Computed values

Calculations on Ta migration by the interstitial mechanism in alpha-Al2O3 (space group R-3c) (path: the lowest for long-range travel along one line, charge +2) with DFT (r2SCAN) (remark: a rival form or path lies close; the supercell may bias an open shell's anisotropy; not checked against measurements) yield a ∂E<sub>m</sub>/∂ε<sub>biax</sub> in the (001) plane, tensile strain positive of -13 meV/%, a (∂E<sub>m</sub>/∂ε)_min over orientations, uniaxial stress along [100], tension positive of -35 meV/% and a max. dE_m/dε over orientations (uniaxial stress ∥ [100], tensile ε > 0) of 15 meV/%.